Simulation summary

Mo(cyclo[C(CH2)CHCHCHCHCH])(PhMe) adsorbed on Mo(110) was studied in rev-vdW-DF2 (remark: this method missed its lab check), where its formation energy relative to Mo(s), CH₄(g) and H₂(g) equals 10.20 eV.